trigonal Bi₂SrO₆ (P-31m, No. 162) ((10-10) in-plane biaxial strain of +4.5%, no out-of-plane cell relaxation) was studied in r2SCAN+SOC, where its strain-induced change in total energy equals 32.34 meV/atom and its average in-plane normal stress (+ tensile, − compressive) equals 6.468 GPa. Within SevenNet-0 (machine-learned potential), orthorhombic ordered In₀.₂₅Ga₀.₅Al₀.₂₅As (Pmm2, No. 25) ((100) plane strained biaxially by +2.4%) is found to have a strain-induced change in total energy of 8.706 meV/atom and an average in-plane normal stress (+ tensile, − compressive) of 2.277 GPa. Within GGA-PBEsol, zinc blende ZnS (+6.75% shear deformation between [110] and [001]) is found to have a strain-induced change in total energy of 13.27 meV/atom and a tangential stress of 3.251 GPa. Within r²SCAN, rock-salt SrS (Fm-3m) (+1.6% uniaxial strain along [111], other dimensions held) is found to have a strain-induced change in total energy of 1.755 meV/atom and a stress along the uniaxial loading direction (positive for tension) of 1.411 GPa. orthorhombic Al₂InAs₃ (Imm2, No. 44) ((001) in-plane biaxial strain of -3.6%, no out-of-plane cell relaxation) was studied in GFN1-xTB (tight binding), where its strain-induced change in total energy equals 26.84 meV/atom and its average in-plane normal stress (+ tensile, − compressive) equals -5.553 GPa. Within GGA-PBEsol, orthorhombic HfSiC₂ (Pmc2₁, No. 26) ((001) plane strained biaxially by -2.4%) is found to have a strain-induced change in total energy of 15.51 meV/atom and an average in-plane normal stress (+ tensile, − compressive) of -7.876 GPa. Within PET-OMat-S (machine-learned potential), rhombohedral ordered CdS₀.₂₅Se₀.₇₅ (R3m, No. 160) ((0001) plane strained biaxially by -1%) is found to have a strain-induced change in total energy of 1.432 meV/atom and an average in-plane normal stress (+ tensile, − compressive) of -0.816 GPa. Within r²SCAN, cubic boron monoarsenide (F-43m, No. 216) (ε_[001] = -2%, uniaxial) is found to have a strain-induced change in total energy of 4.587 meV/atom and a stress along the uniaxial loading direction (positive for tension) of -5.259 GPa. rhombohedral lithium hydride (LiH) (R3m, No. 160) ((0001) plane strained biaxially by -1.5%) was studied in r2SCAN+D4, where its strain-induced change in total energy equals 1.306 meV/atom and its average in-plane normal stress (+ tensile, − compressive) equals -1.783 GPa. Within DFT-LDA, tetragonal Pd₃Co (P4/mmm, No. 123) ((001) plane strained biaxially by +2%) (remark: doubtful) is found to have a strain-induced change in total energy of 7.081 meV/atom. Within r²SCAN, orthorhombic CuCsSe (Cmcm, No. 63) (ε_[100] = +1.2%, uniaxial) is found to have a strain-induced change in total energy of 0.286 meV/atom and a stress along the uniaxial loading direction (positive for tension) of 0.209 GPa. Within SevenNet-0 (machine-learned potential), cubic Pd₃V (Pm-3m, No. 221) ((111) plane strained biaxially by +1.6%) (remark: not the ground state) is found to have a strain-induced change in total energy of 6.433 meV/atom and an average in-plane normal stress (+ tensile, − compressive) of 4.158 GPa. fcc gold (+3% strain along the [110] axis, no transverse cell relaxation) was studied in MACE-MPA-0 (machine-learned potential), where its strain-induced change in total energy equals 7.473 meV/atom and its stress along the uniaxial loading direction (positive for tension) equals 4.162 GPa. Within GGA-PBEsol, Be2Sn2P3As (C2) (+2.4% biaxial strain in the (001) plane) is found to have a strain-induced change in total energy of 10.32 meV/atom and an average in-plane normal stress (+ tensile, − compressive) of 3.336 GPa. Within LAK, trigonal Ba₃OS₂ (P-3m1, No. 164) (+2.4% strain along the [1-100] axis, no transverse cell relaxation) is found to have a strain-induced change in total energy of 3.250 meV/atom and a stress along the uniaxial loading direction (positive for tension) of 1.619 GPa. Pb2SnSSe2 (P-3m1) (+1% biaxial strain in the (10-10) plane) was studied in PET-MAD-S 1.6 (machine-learned potential), where its strain-induced change in total energy equals 1.392 meV/atom and its average in-plane normal stress (+ tensile, − compressive) equals 0.761 GPa. K2AgSbO4 (I-4) (-1% biaxial strain in the (001) plane) was studied in r²SCAN, where its strain-induced change in total energy equals 0.779 meV/atom and its average in-plane normal stress (+ tensile, − compressive) equals -0.660 GPa. Within optB88-vdW, trigonal elemental selenium (P3₁21, No. 152) (ε_[1-100] = -0.75%, uniaxial) (remark: doubtful: it relaxed to a cell whose proportions differ from the given one's by over 8%) is found to have a strain-induced change in total energy of 0.077 meV/atom and a stress along the uniaxial loading direction (positive for tension) of -0.132 GPa. triclinic AlTlZnSe₃Te (P1, No. 1) ((001) plane strained biaxially by -1%) was studied in GGA-PBEsol, where its strain-induced change in total energy equals 1.042 meV/atom and its average in-plane normal stress (+ tensile, − compressive) equals -0.627 GPa. Bi2Se3 (P21/m) (-3% biaxial strain in the (100) plane) was studied in r²SCAN, where its strain-induced change in total energy equals 11.70 meV/atom and its average in-plane normal stress (+ tensile, − compressive) equals -1.966 GPa. SiC (I212121) (+0.5% biaxial strain in the (001) plane) was studied in PET-OMAD-S (machine-learned potential), where its strain-induced change in total energy equals 0.520 meV/atom and its average in-plane normal stress (+ tensile, − compressive) equals 1.514 GPa. orthorhombic calcium trisulfide (CaS₃) (Aea2, No. 41) ((001) plane strained biaxially by -2.25%) was studied in GAM, where its strain-induced change in total energy equals 4.050 meV/atom and its average in-plane normal stress (+ tensile, − compressive) equals -1.197 GPa. Within SevenNet-l3i5 (machine-learned potential), orthorhombic ordered Sn₀.₂₅Si₀.₇₅ (Cmcm, No. 63) ((100) in-plane biaxial strain of -2.25%, no out-of-plane cell relaxation) is found to have a strain-induced change in total energy of 11.71 meV/atom and an average in-plane normal stress (+ tensile, − compressive) of -3.649 GPa. orthorhombic SnCa₂Te₃ (Immm, No. 71) (ε_[010] = +2%, uniaxial) was studied in GGA-PBEsol, where its strain-induced change in total energy equals 3.799 meV/atom and its stress along the uniaxial loading direction (positive for tension) equals 1.860 GPa. Within HSE, Sn2PbSi (I-42d) (-1% uniaxial strain along [110]) is found to have a strain-induced change in total energy of 0.764 meV/atom and a stress along the uniaxial loading direction (positive for tension) of -0.762 GPa. cubic IrPS (P2₁3, No. 198) (ε_[001] = +2.4%, uniaxial) was studied in r²SCAN, where its strain-induced change in total energy equals 11.27 meV/atom and its stress along the uniaxial loading direction (positive for tension) equals 9.688 GPa. Within r²SCAN, tetragonal ordered Mg₀.₂Zn₀.₈S₀.₂Se₀.₈ (I-4m2, No. 119) (ε_[001] = +1%, uniaxial) is found to have a strain-induced change in total energy of 0.349 meV/atom and a stress along the uniaxial loading direction (positive for tension) of 0.498 GPa. orthorhombic ordered Mg₀.₇₅Zn₀.₂₅O (Pmmm, No. 47) ((001) plane strained biaxially by -1.2%) was studied in PET-OMAD-S (machine-learned potential), where its strain-induced change in total energy equals 3.264 meV/atom and its average in-plane normal stress (+ tensile, − compressive) equals -4.662 GPa. RuNi3Si8 (Pm-3m) (+2.4% biaxial strain in the (001) plane) was studied in MACE-MPA-0 (machine-learned potential), where its strain-induced change in total energy equals 6.717 meV/atom and its average in-plane normal stress (+ tensile, − compressive) equals 3.401 GPa. Within GFN1-xTB (tight binding), tetragonal Si₃GeSn₂ (I-4m2, No. 119) ((001) plane strained biaxially by +1%) is found to have a strain-induced change in total energy of 1.320 meV/atom and an average in-plane normal stress (+ tensile, − compressive) of 0.811 GPa. Within GGA-PBEsol, cubic IrNaK₂H₆ (Fm-3m, No. 225) ((110) plane strained biaxially by +0.8%) is found to have a strain-induced change in total energy of 0.349 meV/atom and an average in-plane normal stress (+ tensile, − compressive) of 0.539 GPa. Within GGA-PBEsol, orthorhombic Cu₂GeS₂Te (Imm2, No. 44) (ε_[010] = -2%, uniaxial) is found to have a strain-induced change in total energy of 2.532 meV/atom and a stress along the uniaxial loading direction (positive for tension) of -1.999 GPa.